First-principles data

ωB97M-V//ωB97X-D3(BJ) gives the gas-phase protolysis Pt(CH3)2(cod) + HN(CH3)2 → Pt(N(CH3)2)(CH3)(cod) + CH4 (cod: 1,5-cyclooctadiene) a Eckart tunneling factor at the highest transition state (100 °C) of 10, a Eckart tunneling factor at the highest transition state (200 °C) of 3.3, a Eckart tunneling factor at the highest transition state (300 °C) of 2.1 and a Eckart tunneling factor at the highest transition state (400 °C) of 1.7.

ωB97M-V//ωB97X-D3(BJ) predicts that the gas-phase formation of Ta(HCOO)(CH3)2Cl2 and CH4 from Ta(CH3)3Cl2 and HCOOH by protonolysis has a Eckart tunneling factor at the highest transition state (100 °C) of 1.3, a Eckart tunneling factor at the highest transition state (200 °C) of 1.2, a Eckart tunneling factor at the highest transition state (300 °C) of 1.1 and a Eckart tunneling factor at the highest transition state (400 °C) of 1.1.

ωB97M-V//ωB97X-D3(BJ) gives the gas-phase protolysis Ni(CH2CHCH2)Cp + PH3 → Ni(PH2)Cp + CH3CHCH2 a Eckart tunneling factor at the highest transition state (100 °C, singlet path) of 4.6, a Eckart tunneling factor at the highest transition state (200 °C, singlet path) of 2.4, a Eckart tunneling factor at the highest transition state (300 °C, singlet path) of 1.8 and a Eckart tunneling factor at the highest transition state (400 °C, singlet path) of 1.5.

ωB97M-V//ωB97X-D3(BJ) predicts that the gas-phase ligand exchange Ti(CH3)2Cp2 + AlCl3 → Ti(CH3)Cp2Cl + Al(CH3)Cl2 has a Eckart tunneling factor at the highest transition state (100 °C) of 1, a Eckart tunneling factor at the highest transition state (200 °C) of 1, a Eckart tunneling factor at the highest transition state (300 °C) of 1 and a Eckart tunneling factor at the highest transition state (400 °C) of 1.

ωB97M-V//ωB97X-D3(BJ) gives the reaction of Si(CH3)3(N(CH3)2) with HBr in the gas phase to give SiBr(CH3)2(N(CH3)2) and CH4 a Eckart tunneling factor at the highest transition state (100 °C) of 1.1, a Eckart tunneling factor at the highest transition state (200 °C) of 1.1, a Eckart tunneling factor at the highest transition state (300 °C) of 1 and a Eckart tunneling factor at the highest transition state (400 °C) of 1.

ωB97M-V//ωB97X-D3(BJ) (ωB97X-V for some structures) gives the gas-phase reaction MoOCl4 + Si(CH3)(OSiH3)3 → Mo(OSi(OSiH3)3)(CH3)Cl4 (second reactant: a molecular model of a methyl; surface modeled: a low-k organosilicate) a Eckart tunneling factor at the highest transition state (100 °C) of 1.1, a Eckart tunneling factor at the highest transition state (200 °C) of 1, a Eckart tunneling factor at the highest transition state (300 °C) of 1 and a Eckart tunneling factor at the highest transition state (400 °C) of 1.

ωB97M-V//ωB97X-D3(BJ) gives the gas-phase protolysis WOF4 + CH3CH(CH3)OH → WO(CH3CH(CH3)O)F3 + HF a Eckart tunneling factor at the highest transition state (100 °C) of 1, a Eckart tunneling factor at the highest transition state (200 °C) of 1, a Eckart tunneling factor at the highest transition state (300 °C) of 1 and a Eckart tunneling factor at the highest transition state (400 °C) of 1.

ωB97M-V//ωB97X-D3(BJ) gives the gas-phase ligand exchange SiH3N(CH3)2 + SiH(CH3)3 → SiH4 + Si(CH3)3(N(CH3)2) a Eckart tunneling factor at the highest transition state (100 °C) of 1, a Eckart tunneling factor at the highest transition state (200 °C) of 1, a Eckart tunneling factor at the highest transition state (300 °C) of 1 and a Eckart tunneling factor at the highest transition state (400 °C) of 1.

ωB97M-V//ωB97X-D3(BJ) predicts that the metathesis reaction Ti(C2H5)Cl3 + Zn(C2H5)2 → Ti(C2H5)2Cl2 + Zn(C2H5)Cl in the gas phase has a Eckart tunneling factor at the highest transition state (100 °C) of 1, a Eckart tunneling factor at the highest transition state (200 °C) of 1, a Eckart tunneling factor at the highest transition state (300 °C) of 1 and a Eckart tunneling factor at the highest transition state (400 °C) of 1.